Computed values

Experiment gives ZrO2 (phase not stated) a thermal conductivity of 2 W/(m K) (ceramic, stabilised) and a thermal conductivity of 0.0195 W/(cm K), or 1.95 W/(m K) (ceramic, 298 K). When ZrO2 (Pca21) is calculated with DFT (r2SCAN), the κ_ph,a (300 K, r2SCAN BTE) is 8.21 W/m-K, the lattice contribution to the thermal conductivity along b at 300 K (Boltzmann transport, r2SCAN meta-GGA) is 7.78 W/m-K, the κ_L along c at 300 K (r2SCAN-BTE) is 9.73 W/m-K, the cutoff MFP giving half of the total lattice thermal conductivity at 300 K by the BTE with the r2SCAN meta-GGA is 31.1 nm, the average LTC at 300 K excluding isotope scattering, from r2SCAN Boltzmann transport calculations is 8.66 W/m-K and the four-phonon contribution to the total scattering rate of heat-carrying phonons at 300 K (BTE, r2SCAN) is 3.0 %.
We ran DFT (r2SCAN) on Pt2Sm5Te2 (Cmce) and found that its cutoff MFP giving half of the total lattice thermal conductivity at 300 K by the BTE with the r2SCAN meta-GGA is 11.2 nm, its four-phonon contribution to the total scattering rate of heat-carrying phonons at 300 K (BTE, r2SCAN) is 10.3 % and its κ_L(isotopically pure)/κ_L(natural) − 1 (r2SCAN, 300 K) is 0.44 %.
We ran DFT (r2SCAN) on Zr2Cr4Si5 (Ibam) and found that its maximum local magnetic moment is 1.86 Bohr magnetons, its magnetisation μ_0M is 0.00 T, its abs((N_↑ − N_↓)/(N_↑ + N_↓)) at E_F is 0.00 % and its FM stabilisation energy against the most favourable competing order is -63 meV per magnetic atom.
We ran Boltzmann equation in the hybrid HSE06 on SnCu2BaS4 (P3_121) and found that its coherence (tunnelling) conductivity normalised to total κ_L at 300 K (HSE06 + BTE) is 12.49 %, its ratio of largest to smallest principal lattice thermal conductivity at 300 K from the phonon Boltzmann equation at the HSE06 level is 1.05, its lowest directional lattice thermal conductivity at 300 K from the Boltzmann transport equation with HSE06 is 1.49 W/m-K, its mean relative phonon linewidth at 300 K (BTE, HSE06) is 4.71 % and its average lattice thermal conductivity at 300 K (HSE06) is 1.54 W/m-K.
When the Zn2Ti3O(310) surface (P4_132) is calculated with r2SCAN+rVV10, the γ_surf is 2.20 J/m².
We ran r2SCAN+U on V2FeAgO7 (P-1) (remark: without scattering by spins) and found that its κ_ph,a (300 K, r2SCAN+U BTE) is 1.67 W/m-K, its r2SCAN+U phonon thermal conductivity in the b direction at 300 K from the Boltzmann transport equation is 1.70 W/m-K, its lattice thermal conductivity along the c axis at 300 K (BTE, r2SCAN+U) is 1.68 W/m-K, its largest principal value of the r2SCAN+U BTE lattice thermal conductivity tensor at 300 K is 1.77 W/m-K and its average lattice thermal conductivity of the isotopically pure crystal at 300 K (BTE, r2SCAN+U) is 1.70 W/m-K.
When ZnLiCsS2 (I-4m2) is calculated with DD-r2SCANH with spin-orbit coupling, the calculated band gap is 4.74 eV.
When kesterite-type SnMgCu2Se4 is calculated with HSE06 with independent particles, at long wavelengths, the Δn(ω→0) (IPA on HSE06 bands) is 0.016 and the long-wavelength refractive index (HSE06-IPA) is 2.65.
When Ca3BO3P (P6_3/mmc) is calculated with r2SCAN's bands fitted to HSE06's (with spin-orbit coupling), the E_CBM − E_VBM of the bands used (HSE06+SOC) is 3.28 eV.
When stannite Cu2ZnGeS4 (I-42m) is calculated with r2SCAN+rVV10, the elastic shear modulus is 37 GPa and the Young's modulus is 96 GPa.
When zircon-type ScPO4 (I4_1/amd) is calculated with DFT (r2SCAN), the magnetic moment per atom is 0.00 Bohr magnetons per atom.
When CuHg2AlTe4 (I-4) (temperature: 900, bands: hse06, carriers: electrons, doping: 19) is calculated with strained cells' stresses (r2SCAN+rVV10), the longitudinal modulus used as AMSET input is 76 GPa.